Calculated properties

DD-RSH-CAM predicts that H(O) (site 3 of 4) in monocalcium aluminate [P2_1/m, No. 11] (6.25% H doping) (remark: doubtful) has a calculated gap between filled and empty levels of 2.537 eV.